Simulation summary

compound & system & method & remark & saturation uptake per unit area, until sites run out or further molecules gain over 0.6 eV less than the first [molecules per nm²] \\
\hline
amorphous SiO$_2$ surface with an OH density of 4.1 nm⁻² & inhibitor layer of pyrrole (bound by pyrrole + OH* → C4H4N* + H2O), 1.45 nm² of surface per supercell & ωB97M-V//r2SCAN+rVV10 & r2SCAN+rVV10 missed its lab check on layers' densities and losses; one patch of a glass that a learned potential made; the full layer is unfavourable at 200 °C and 100 Pa; the slab has a lower form; this layer may not form & 2.8 \\